We ran r2SCAN+U+rVV10 on FeTa2F12 (P-1) and found that its gap slope with pressure is -54.8 meV/GPa, its calculated gap slope with log volume is 1.25 eV, its calculated least direct gap slope with log volume is 1.32 eV, its log moment slope with log volume is 0.00 and its hydrostatic bulk modulus is 22.8 GPa.